alpha-Al₂O₃, (C(Al)–Y(Al)) defect complex, defect charge 0, electron spin 1/2, point symmetry ~C1 by HSE06 hybrid DFT → N↑ − N↓ summed over all Al atoms 0.04 electrons, N↑ − N↓ summed over all C atoms 0.66 electrons, N↑ − N↓ summed over all O atoms 0.29 electrons, N↑ − N↓ summed over all Y atoms 0.01 electrons
wurtzite AlN (P63mc), Hf on Al's site, charge 0, spin 1/2, about Cs symmetry by DD-PBE0 on HSE06 geometries → N↑ − N↓ summed over all Al atoms 0.35 electrons, N↑ − N↓ summed over all Hf atoms 0.33 electrons, N↑ − N↓ summed over all N atoms 0.32 electrons